DFT results

| crystal | symmetry | case | theory | remark | result |
|---|---|---|---|---|---|
| vacancy of S beside a vacancy of S across the layer in free-standing monolayer GeS (puckered) | - | - | r2SCAN+rVV10 | an unsure charge correction; such values missed their lab check | (+2/+1) thermodynamic transition level above the valence band edge -0.74 eV; (+2/+1) thermodynamic transition level below the conduction band edge 2.72 eV; ε(+2/+1) vs. vacuum -6.07 eV; (-1/-2) thermodynamic transition level above the valence band edge 2.05 eV; (-1/-2) thermodynamic transition level below the conduction band edge -0.07 eV; ε(-1/-2) vs. vacuum -3.29 eV |
| amorphous InGaZnO₄ generated with a cooling rate of 3 K/ps | - | In atom (bonded to 5 O; 3.73 Å from the defect) at interstitial H (charge -1; as H on metal; nearest metals Zn at 1.6 Å, Zn at 1.8 Å, Ga at 3.0 Å, Zn at 3.4 Å and Zn at 3.4 Å) | DFT (r2SCAN) | such values missed their lab check, which had only other elements; a learned potential made the glass; usually not the lowest form at this charge; includes a lasting rearrangement of the glass | ¹¹⁵In NMR quadrupolar coupling parameter C_Q 211 MHz; quadrupole asymmetry parameter η 0.83 |
| the reaction TiBr4* + SiH3* → TiBr3* + SiH3Br* on Si-terminated TiSi(210) (axes b < c < a) | - | - | r2SCAN+rVV10//rev-vdW-DF2 | this method puts whole depositions too far uphill | energy of reaction with all species adsorbed separately -0.14 eV |
| W on the Al sublattice at the Σ5 (310)[001] symmetric tilt GB of Cu3Au-type Al₃Sc | - | most stable site, one solute atom per 1.06 nm² | DFT (r2SCAN) | - | shortest W-Al distance from the solute 2.58 Å; shortest W-Sc distance from the solute 3.05 Å; net Bader charge of the W solute -3.94 e; Voronoi cell volume of the W solute 15.8 Å3 |
| a-InGaO (In:Ga = 2:1) | - | Ga atom (bonded to 4 O; 3.58 Å from the defect) at an O vacancy (charge 0; the missing O was bonded to 3 In and 1 Ga; nearest metals In at 1.7 Å, In at 2.0 Å, Ga at 2.2 Å, In at 2.7 Å and Ga at 3.3 Å) | DFT (r2SCAN) | such values missed their lab check; a learned potential made the glass; includes a lasting rearrangement of the glass | gallium-71 quadrupolar coupling C_Q 23.0 MHz; quadrupole asymmetry parameter η 0.51 |
| dipolar dissociation (DD) channel e⁻ + SiHFClBr → Cl⁻ + [SiHFBr]⁺ + e⁻ (gas phase) | - | - | CCSD(T)//ωB97X-D3(BJ) | not checked against measurements | thermochemical reaction threshold ΔE(0 K) 9.19 eV |
| scission of surface-bound Mo(C₆H₆)(CO)₃ into surface-bound Mo(C₆H₆)(CO)₂ and CO on Mo(110) predosed with O to 11.4 atoms/nm² | - | 1.75 nm² cell | RPBE//rev-vdW-DF2 | the layer rearranges into a higher form than its reference, and a lower one may exist; the layer has a lower arrangement that the search missed | activation barrier for the back reaction starting from separately adsorbed products 1.33 eV |
| dissociation of TiH₂Cl₂ into TiHCl₂ and H in the gas phase | - | - | ωB97M-V//ωB97X-D3(BJ) | not checked against measurements | ΔE_diss(0 K) 2.13 eV |
| tetragonal (P42/nmc) Hf0.5Zr0.5O2 with Ba on 6.25% of the cation sites and compensating vacancies on 3.12% of the O sites | - | clamped to the polar phase's (001) plane at +2% biaxial strain, in its own lowest orientation, one quasi-random Hf15Zr15Ba2O62 cell | DFT (PBEsol) | not checked against measurements; the tetragonal cell is distorted, and is tetragonal only on average | mean optical dielectric constant 5.19 |
| amorphous oxide with a metal composition of In:Ga:Zn = 5:1:6 | - | In atom (with a share of the trapped electrons; neighbours O at 2.14, 2.17 and 2.18 Å; nearest metal In at 3.07 Å; 1.49 Å from the defect) at an O vacancy (charge 0; the missing O was bonded to 4 In; nearest metals In at 1.5 Å, In at 2.1 Å, In at 2.2 Å, In at 2.6 Å and Zn at 3.7 Å) | DFT (r2SCAN) | not checked against measurements; a learned potential made the glass; with the core hole its sign may differ | In 1s BE shift (initial state only) vs. mean In BE of the defect-free film 0.36 eV; defect-induced initial-state shift in the In 1s binding energy of the same atom 0.34 eV |
| ZrO₂ (polar orthorhombic Pca2₁) doped with Y on 6.25% of the cation sublattice and charge-balanced by vacancies on 1.56% of O sites | - | (111) film at -3% biaxial strain, one quasi-random Zr30Y2O63 cell | r2SCAN+rVV10 | - | density (ρ) 6.132 g/cc; effective IR-active phonon frequency 298 cm^-1 |
| pristine α-Al₂O₃(0001) | - | surface Al atom (bonded to 3 O, and to O of the adsorbate; 0.3 Å above the adsorbate-free surface's top heavy atom; one of 2 alike) beside intact adsorbed CoCp(CO)2, coverage 0.73 per nm² | r2SCAN ΔSCF on r2SCAN+rVV10 geometries | its lab check passed, but had no case like this; its calibration, in a metal, may not carry over | Al 2p3/2 core-level binding energy (CLBE, from the surface's pre-adsorption vacuum level, aligned to one measured peak) 78.74 eV |
| hexagonal Zr₄Al₃ | P6/mmm, No. 191 | V_Zr | DFT (r2SCAN) | not checked against measurements; uses lower magnetic states in which it wasn't relaxed | migration volume along c -1.9 Å3; attempt frequency ν* along the c axis (Vineyard) 2.1 THz; magnitude of the imaginary frequency at the saddle point along c 1.5 THz |
| orthorhombic Sr₃Rh₈B₆ | Fmmm, No. 69 | r2SCAN structure, axes a < b < c | PBEsol + Boltzmann transport with a constant mean free path | not checked against measurements | transverse orbital magnetoresistance Δρ/ρ at Bλ = 100 T nm (averaged over three axes) 2.1 %; transverse orbital magnetoresistance Δρ/ρ at Bλ = 1000 T nm (averaged over three axes) 61 %; longitudinal Lorentz-force magnetoresistance Δρ/ρ0 (three-axis mean, B × mean free path = 100 T nm) 0.64 %; longitudinal Lorentz-force magnetoresistance Δρ/ρ0 (three-axis mean, B × mean free path = 1000 T nm) 11 % |
| the aqueous cleavage of the Si-Si bond of Si(GeH3)2(OH)-SiH3 (a cluster model of SiGe) by F⁻ | - | 3 further explicit waters, etchant at 1 mol/L, associative path | ωB97M-V/SMD//B3LYP-D4 | this method missed its lab check | ΔG(separated reactants → reactant complex) at 25 °C 18.4 kJ/mol; ΔG‡(TS1) vs. separated reactants (Si–F formation, 25 °C) 37.8 kJ/mol; Gibbs free energy of the first intermediate (adduct) relative to the separated reactants at 25 °C 28.1 kJ/mol; free energy of the second transition state (Si–Si bond breaking) with respect to the isolated reactants at 25 °C 67.0 kJ/mol; Gibbs free energy of the second intermediate (bond cleaved, new group on the central atom) relative to the separated reactants at 25 °C 53.6 kJ/mol; ΔG of the product complex vs. separated reactants (25 °C) -58.3 kJ/mol |
| a-GaZnO (Ga:Zn = 1:5) | - | O atom (bonded to 1 Ga and 2 Zn; 3.56 Å from the defect) at interstitial H (charge +1; as a hydroxyl; nearest metals Zn at 2.4 Å, Zn at 2.6 Å, Zn at 2.6 Å, Zn at 3.0 Å and Ga at 3.0 Å) | HSE06 on r2SCAN geometries | such values missed their lab check; a learned potential made the glass | ¹⁷O QCC (C_Q) 5.25 MHz |
| gaseous MnMe | - | name: methylmanganese | CCSD(T)//ωB97X-D3(BJ) | not checked against measurements | anion VDE 0.88 eV |
| the gas-phase dissociative ionization e⁻ + TeCl(NEtMe) → TeCl⁺ + NEtMe + 2 e⁻ | - | - | CCSD(T)//ωB97X-D3(BJ) | not checked against measurements | thermochemical reaction threshold ΔE(0 K) 10.87 eV |
| unsupported (010) nanosheet comprising 6 cationic layers of antipolar Pbca-ZrO₂ | - | indexed on a 10.1 × 5.3 × 5.1 Å cell, with 5 H2O taken up on each face per 51 Å² cell | r2SCAN on r2SCAN+rVV10 geometries | not checked against measurements; some molecules are loosely bound and turn easily; sensitive to the arrangement of H | magnitude of the vacuum-level step across the film 0.01 eV |
| a-GaZnO (Ga:Zn = 5:1) | - | O atom (bonded to 3 Ga at 1.81 to 1.96 Å), defect-free, quenched sample 1 | HSE06 on r2SCAN geometries | such values missed their lab check; a learned potential made the glass; the sign means little, as η is near 1 | ¹⁷O QCC (C_Q) 5.27 MHz |
| Si(001)-(2×1):H surface, apart from the reacting sites | - | reaction SiHCl3(g) → SiHCl2* + Cl* (dissociative adsorption; SiHCl2 goes to the Si atom and Cl to the Ga atom) at the two atoms of one dimer (bare Si and bare Ga), 2.36 nm² cell | transition-state theory on RPBE//r2SCAN+rVV10 | r2SCAN+rVV10 missed its lab check on barriers | log₁₀ of the rate of crossing the barrier from the gas, per free site, in s⁻¹, at p = 1 Torr and T = 400 °C -4.7; log₁₀ of the rate of crossing the barrier from the gas, per free site, in s⁻¹, at p = 1 Torr and T = 600 °C -3.2; log₁₀ of the rate of crossing the barrier from the gas, per free site, in s⁻¹, at p = 1 Torr and T = 800 °C -2.3; log₁₀ of the rate of crossing the barrier from the gas, per free site, in s⁻¹, at p = 1 Torr and T = 1000 °C -1.6 |
| orthorhombic nickel monosilicide | Pnma, No. 62 | S_Si | PBEsol + defect scattering theory | not checked against measurements | average residual resistivity per at.% over crystal directions, dilute limit 15.1 μΩ cm per at.% |
| the reaction cyclo[CH2CH2CH2CHCHCH]* → chd* + H* on Al-terminated Al3Ti(110) | - | chd: 1,3-cyclohexadiene | r2SCAN+rVV10//rev-vdW-DF2 | not checked against measurements | energy of reaction with all species adsorbed separately 0.74 eV |
| rupture of the Si–N linkage of Si(NH₂)₃-NH₂, a molecular model of silicon nitride, by F⁻ together with NH₄⁺ in aqueous medium | - | 3 further explicit waters, etchant at 1 mol/L, its parts already together, associative path | DLPNO-CCSD(T)/CBS//B3LYP-D4 plus ωB97M-V/SMD solvation | this method missed its lab check | ΔG(separated reactants → reactant complex) at 25 °C 22.5 kJ/mol; ΔG‡(TS1) vs. separated reactants (Si–F formation, 25 °C) 42.5 kJ/mol; Gibbs free energy of the first intermediate (adduct) relative to the separated reactants at 25 °C -14.4 kJ/mol; ΔG(separated reactants → adduct Int2) at 25 °C -13.4 kJ/mol; Gibbs energy of the Si–N cleavage transition state (TS2) at 25 °C measured from the reactants at infinite separation 1.5 kJ/mol; ΔG of the product complex vs. separated reactants (25 °C) -53.8 kJ/mol |